Simulation summary

Task: estimate the transition-state theory on rev-vdW-DF2//r2SCAN+rVV10 result for RuO4 adsorbed on clean NiSi(010) (Pnma setting, b the shortest axis) (cell footprint 1.13 nm², gas pressure set to 10 Pa) (remark: not checked against measurements; its electronic state is in doubt; the adsorbed molecule has a nearly broken bond; the slab has a lower form).
Answer: log10 of the equilibrium site occupancy (fraction of sites) by the intact molecule at 250 °C, neglecting reactions 0.0

Task: estimate the HSE06-D3(BJ)//r2SCAN+rVV10 result for the reaction Si2H5* → SiH* + SiH4(g) (elimination from an adsorbed fragment; the group's SiH3 leaves with one of its own H atoms) at two bonded surface atoms (Ge-Si2H5 and Ge-H) on hydrogen-passivated germanium (110) surface outside the reaction site (1.36 nm² surface cell) (remark: not checked against measurements).
Answer: reaction energy including product desorption 2.08 eV, energy change of reaction up to the adsorbed products 1.76 eV and E_des of the gaseous product 0.32 eV

Task: estimate the r2SCAN ΔSCF result for an O atom (neighbours Ga at 1.85 Å (which has 4 O), Ga at 2.12 Å (4 O), In at 2.17 Å (6 O), In at 2.30 Å (6 O); 2.81 Å from the defect) at an O vacancy holding one H (charge -1; as H on metal; the missing O was bonded to 2 Ga and 1 Zn; nearest metals Zn at 1.5 Å, Ga at 1.7 Å, Ga at 2.1 Å, In at 3.3 Å and In at 3.8 Å) in a-InGaZnO₄ at a low density of 5.24 g/cm³ (remark: not checked against measurements; a learned potential made the glass; metals trap two of the electrons, and in HSE06 such forms are almost never as stable as charge +1; without the cell's charged background, about 0.2 eV higher per unit of positive charge).
Answer: O 1s chemical shift in binding energy, referenced to the average of all O sites in the defect-free film -0.22 eV

Q: What does HSE give for the point defect Mg_Al in alpha-Al₂O₃ (lowest-energy structure taken separately for each charge) (remark: the supercell may bias an open shell's anisotropy; not checked against measurements)?
A: The lowest eigenvalue of the elastic dipole tensor in charge state 0 (positive for lattice expansion) is 5.8 eV, the middle principal value of the elastic dipole tensor Pij at q = 0 (positive = expands the crystal) is 9.8 eV and the largest principal value of the elastic dipole tensor in charge state 0 (positive for lattice expansion) is 10.5 eV.